transition-state theory on PBE0-D3(BJ) with Lindemann falloff run on gas-phase reaction SiCl3OCH3 → SiHCl3 + HCHO (remark: the same calculation in ωB97M-V missed its lab check on main-group rates) finished: lg(k/s⁻¹) at 300 °C in 100 Pa of N₂ = -17.2
optB88-vdW//rev-vdW-DF2 run on SiH₂I adspecies on the Si termination of Mo₃Si(110) (remark: the same calculation in rev-vdW-DF2 missed its lab check; some starts fell apart, so it may be short-lived) finished: energy of formation from SiH₄(g), HI(g) and H₂(g) = -2.01 eV
LC-ωPBE-D3(BJ)/SMD//B3LYP-D4 with no outer waters run on aqueous conversion of [Ga(C6H5N3)(OH)(H2O)4]²⁺ (octahedral, singlet, ligand bound by 1 ring N, protonated at ring N) to [Ga(C6H5N3)(OH)(H2O)3]²⁺ (trigonal bipyramidal, singlet, ligand bound by 1 ring N, protonated at ring N), balanced by liquid water; ligand, in any protonation state: benzotriazole (remark: not checked against measurements) finished: standard free energy change ΔG° at 25 °C = 11.4 kJ mol⁻¹
optB88-vdW//r²SCAN+rVV10 run on hydrogen-terminated 4H-SiC(0001) surface with one H bonded to each topmost Si, (dimethylamino)trimethylsilane adsorbed, 0.98 nm² surface unit cell (remark: not checked against measurements; on the hexagonally stacked one of this polytype's two terraces) finished: molecular adsorption energy (negative if bound) = -0.58 eV
PBEsol ΔSCF on r²SCAN+rVV10 geometries run on clean NiAl(110) surface, N atom (bonded to 2 C and Sn, and to Al of the surface; N-C 1.47 Å, N-Sn 2.45 Å, N-surface Al 1.98 Å; one of 2 alike) of intact adsorbed Sn(NMe2)4, adsorbed at a surface density of 1.08 × 10¹⁴ per cm² (remark: not checked against measurements; partly dissociated, with a bond stretched by over 18%) finished: N 1s core-level shift (CLS) from N bonded to 2 C and one Sn in the isolated Sn(NMe2)4 molecule, aligned to the vacuum level by adding the adsorbate-free slab's work function = -0.67 eV
ωB97M-V//ωB97X-D3(BJ) run on gaseous V(OMe)2⁻, triplet, anion of: dimethoxovanadium (remark: the singlet is spin-contaminated, so the true gap is probably about twice this) finished: ΔE(triplet → singlet) excluding zero-point energy = 0.46 eV
r²SCAN+rVV10 run on N-doped tetragonal (P42/nmc) Hf₀.₅Zr₀.₅O₂ with N on 9.38% of anion sites and charge-compensating O vacancies on 4.69% of O sites, relaxed lattice parameters and positions (zero stress), one Hf₁₆Zr₁₆O₅₅N₆ SQS, no configurational averaging (remark: not checked against measurements) finished: minimum pseudocubic lattice parameter = 5.071 angstrom, median of the three pseudocubic lattice parameters = 5.078 angstrom, longest pseudocubic axis = 5.133 angstrom
PBEsol ΔSCF on r²SCAN geometries run on beta-Si₃N₄ (P6₃/m), arsenic-on-nitrogen substitution (As_N), charge +2, on the N site with 3 Si at 1.73 Å, atom: As with 1 N at 2.05 Å and 3 Si at 2.24 Å, part of the defect (remark: such values missed their lab check) finished: ΔEB(As 3d) relative to As_Si (q = +1) = -1.95 eV
a collision-limit estimate on ωB97M-V//PBE0-D3(BJ) run on gas-phase reaction SeMe(NHtBu) → SeMe + NHtBu (remark: not checked against measurements) finished: maximum possible log10 k∞ at 200 °C, k∞ in s⁻¹ = -5.5, maximum possible log10 k∞ at 300 °C, k∞ in s⁻¹ = -1.2, maximum possible log10 k∞ at 400 °C, k∞ in s⁻¹ = 1.8
rev-vdW-DF2//r²SCAN+rVV10 run on Si₂H₆ adsorbed on hydroxylated monoclinic HfO₂(1̄11), with 2.3 terminal OH, 2.3 bridging OH and 2.3 H₂O per nm², molecularly adsorbed at 0.76 per nm² (remark: not checked against measurements) finished: ΔE_ads (negative means binding) = -0.42 eV
r²SCAN with semicore states run on amorphous indium gallium oxide with an atomic In:Ga ratio of 1:1, O atom (bonded to 2 In and 1 Ga at 1.77 to 2.17 Å), quenched, defect-free, sample ID 4 (remark: such values missed their lab check; a learned potential made the glass) finished: ¹⁷O quadrupolar coupling constant C_Q = 4.73 MHz
rev-vdW-DF2 run on monatomic hydrogen adsorbed on the (111) facet of Rh after adsorption of ethyl-Cp groups to an areal density of 1.9 nm⁻², 1.57 nm² surface supercell (remark: this method missed its lab check on clean surfaces; the clean surface's cell may differ in width) finished: ΔE_ads relative to the clean surface (positive = weaker adsorption) = 0.03 eV
LAK on r²SCAN geometries run on heavily boron-doped Si₃Ge (P-4m2) with 4.17% silicon-site substitution (1.5×10²¹ cm⁻³), ordered alloy, periodic array of neutral dopants, site beside 4 Si, at the undoped r2SCAN lattice, site symmetry -42m, no spin-orbit coupling (remark: not checked against measurements; another form is close in energy, and other methods may prefer it) finished: hole Fermi energy (Ev − EF) with the acceptors replaced by host atoms and their holes compensated by jellium = 0.420 eV
ωB97M-V//ωB97X-D3(BJ) run on gas-phase dissociation Sn(iPr)(NMe2)3⁺ → Sn(iPr)(NMe2)2⁺ + NMe2 (remark: not checked against measurements) finished: dissociation energy D_0 = 1.57 eV
r²SCAN-D4//ωB97X-D3(BJ) run on gas-phase dissociative ionization e⁻ + Mo(O)EtCl → MoEtCl + O⁺ + 2 e⁻ (remark: not checked against measurements; a ground state's spin is unsure) finished: Eth (thermochemical, 0 K) = 20.01 eV
LC-ωPBE-D3(BJ)/SMD//B3LYP-D4 with no outer waters run on aqueous conversion of [Zn(HS)(H2O)4]⁺ (distorted trigonal bipyramidal, singlet) to [Zn(HS)(H2O)5]⁺ (octahedral, singlet), balanced by liquid water; ligand, in any protonation state: sulfide (remark: not checked against measurements) finished: standard free energy change ΔG° at 25 °C = 15.8 kJ mol⁻¹
HSE06 (partly with r²SCAN force constants) + T-matrix and Boltzmann transport run on zinc-blende Ge₀.₅Si₀.₅, gallium-on-silicon substitution (Ga_Si), ordered approximant, net defect charge -1 e, 1×10²⁶ defects/m³, e-ph scattering omitted (remark: the same calculation in r2SCAN missed its lab check on dopants that give free carriers; the real, disordered material conducts heat much less well) finished: κph at 300 K for a 20 nm phonon-boundary scattering length = 8.92 W/m-K, κph at 300 K for a 100 nm phonon-boundary scattering length = 20.2 W/m-K, κph at 300 K for a 1000 nm phonon-boundary scattering length = 40.8 W/m-K
r²SCAN+rVV10 run on Pt(001)/P4mm-PbTiO₃(001)/Pt(001) junction in short circuit, 17 cation planes thick, ending in PbO, fcc Pt strained to fit the film, abrupt single-domain model, with La in place of all the outermost cations at its top interface, polarized toward the top interface, at the interface that the polarization points toward (remark: not checked against measurements) finished: out-of-plane separation Δz between the film's outermost cations and the electrode's terminating plane = 2.37 angstrom, electrode rumpling (first atomic layer) = 0.05 angstrom, Bader charge per unit area of the electrode half nearer the interface = -4.77 e/nm², mean Bader charge on the outermost oxygen atoms of the film = -1.23 e, maximum O–cation rumpling at the film's termination (positive for O outward) = -0.46 angstrom
HSE06 on r²SCAN+rVV10 geometries run on antipolar orthorhombic (Pbca) HfO2 with Zr on 50% of the cation sites, with the dopants filling adjacent cation planes in turn, normal to the polar phase's a axis, Hf₁₆Zr₁₆O₆₄ cell at its equilibrium lattice parameters finished: calculated energy gap (counting any defect levels) = 5.63 eV
rev-vdW-DF2 run on α-Al₂O₃(0001) (hydroxylated, bridging OH: 15.3 nm⁻²), band of the bend of OH bonded to two Al and Hf (the 3rd highest in wavenumber of 3 such; 2 modes per cell) at the reacting site after the step O-H* + Hf(OMe)4 → O-Hf(OMe)3* + MeOH, 1.4 nm² supercell (remark: not checked against measurements; the product may have lower forms; less sure, as it couples to atoms that were held) finished: infrared intensity per cell for polarization perpendicular to the surface = 8.9 km/mol
r²SCAN+rVV10//rev-vdW-DF2 run on AlH(CH₃)₂* → AlH(CH₃)* + CH₃* on Al/Sc-terminated Al₃Sc(111) (remark: this method puts whole depositions too far uphill) finished: reaction energy relative to isolated adsorbed species, without coadsorbate interactions = -0.18 eV
PBEsol ΔSCF on r²SCAN+rVV10 geometries run on Mo(110), with half a layer of O in threefold hollows (2×1), C atom (bonded to O and Ru, and to 2 Mo of the surface) of intact adsorbed tricarbonyl(1,3-cyclohexadiene)ruthenium, coverage 0.89 per nm² (remark: not checked against measurements; at best metastable, as a reacted form is lower) finished: core-level C 1s binding-energy shift (relative to C bonded to O and Ru in gaseous Ru(chd)(CO)3, after adding the adsorbate-free surface's work function) = -2.33 eV
DFT (LDA) run on a 4-layer stack of BN in Ab Bc Ca Ab stacking, sites lettered from the bottom, anions in capitals (remark: not checked against measurements) finished: valence-band maximum (VBM) vs. vacuum above the slab = -5.691 eV, E_CBM − E_vac (top side) = -1.798 eV
optB88-vdW//rev-vdW-DF2 run on WOCl₂(ads) → WOCl(ads) + Cl(ads) on the W(110) surface (remark: this method puts whole depositions too far uphill) finished: reaction energy relative to isolated adsorbed species, without coadsorbate interactions = -0.86 eV